Computed values

When the ligand transfer F* + SOCl2 → Cl* + SOFCl, which hands Cl to a top Zr atom (originally bonded to 6 F) on ZrF$_4$ (β polymorph), (100) surface (1.54 nm² surface cell) is calculated with r2SCAN+rVV10, the Cl-Zr distance at the transition state (a bond that the reaction forms) is 2.50 Å, the S-F distance at the transition state (a bond that the reaction forms) is 2.26 Å, the S-Cl distance at the transition state (a bond that the reaction breaks) is 2.81 Å, the F-Zr distance at the transition state (a bond that the reaction breaks) is 2.01 Å and the lower bound on the transition state's imaginary frequency is 69 cm-1.